In$_2$NP [Cm, No. 8], selenium-on-phosphorus substitution (Se$_{\mathrm{P}}$) (site 3 of 3), 1-in-9 replacement; MACE-MPA-0 (machine-learned potential); substitution energy: -0.39 eV
PtTe$_5$(100) slab [Cmmm, No. 65], 4.1 Å slab; HSE06 (remark: doubtful); work function: 5.06 eV
ordered Mg$_{0.25}$Zn$_{0.75}$S$_{0.75}$Te$_{0.25}$ [Pm, No. 6], neutral zinc vacancy (V$_{\mathrm{Zn}}$) (site 2 of 3), 32-atom simulation cell; r2SCAN; mean outward shift of the defect site's first shell of neighbours: -0.029 Å; largest shift of a host atom: 0.334 Å
Ti$_2$W(010) slab [P2$_1$/m, No. 11], 8.9 Å slab; r2SCAN+SOC (remark: doubtful: it includes the strain energy of another functional's geometry); surface energy: 2.23 J/m²